Computed values

MACE-MPA-0 (machine-learned potential) predicts that Hf$_2$CrN$_3$ in No. 71 (-1.5% (001) biaxial strain) (remark: without LO-TO splitting) has an ω$_{max}$(Γ) of 525 1/cm.
HSE predicts that Si$_4$Ge$_3$Sn in No. 6 (remark: without LO-TO splitting) has an ω$_{max}$(Γ) of 486 1/cm.
GGA-PBEsol predicts that YIn$_4$As$_5$ in No. 119 (remark: without LO-TO splitting) has an ω$_{max}$(Γ) of 235 1/cm.
LDA gives BaMg$_2$Ag$_2$ in No. 139 (remark: without LO-TO splitting) an ω$_{max}$(Γ) of 246 1/cm.
SevenNet-l3i5 (machine-learned potential) predicts that RbCsPb$_2$As$_2$ in No. 12 (remark: without LO-TO splitting) has an ω$_{max}$(Γ) of 156 1/cm.
r²SCAN predicts that C$_3$Si in No. 51 (remark: without LO-TO splitting) has an ω$_{max}$(Γ) of 1127 1/cm.
PET-MAD-S 1.6 (machine-learned potential) predicts that Hf2BC in Amm2 (remark: without LO-TO splitting) has an ω$_{max}$(Γ) of 582 1/cm.
r²SCAN predicts that ScAgCd$_2$ in No. 225 ((111) in-plane biaxial strain of +1.6%, no out-of-plane cell relaxation) (remark: without LO-TO splitting) has an ω$_{max}$(Γ) of 203 1/cm.
GGA-PBEsol gives K2NaYI6 in R3 (remark: without LO-TO splitting) an ω$_{max}$(Γ) of 161 1/cm.
MACE-MPA-0 (machine-learned potential) predicts that Ta$_2$Pb$_2$CGe$_3$ in No. 25 (remark: without LO-TO splitting) has an ω$_{max}$(Γ) of 574 1/cm.
MACE-MPA-0 (machine-learned potential) predicts that NaPd2H in Fd-3m (remark: without LO-TO splitting) has an ω$_{max}$(Γ) of 1235 1/cm.
GGA-PBEsol gives Cd2Zr3O8 in C2/m (-1.6% uniaxial strain along [001]) (remark: without LO-TO splitting) an ω$_{max}$(Γ) of 651 1/cm.
AM05 gives HfIn$_2$Al in No. 119 (remark: without LO-TO splitting) an ω$_{max}$(Γ) of 228 1/cm.
LDA gives H$_6$O$_2$ICl in No. 160 (remark: doubtful: it relaxed to a cell whose proportions differ from the given one's by over 8%; without LO-TO splitting) an ω$_{max}$(Γ) of 2858 1/cm.
optB88-vdW predicts that HfRu$_2$B$_2$ in No. 139 (at p = 12 GPa) (remark: without LO-TO splitting) has an ω$_{max}$(Γ) of 648 1/cm.
PET-OMat-S (machine-learned potential) predicts that LiYTe$_2$ in No. 141 (remark: without LO-TO splitting) has an ω$_{max}$(Γ) of 159 1/cm.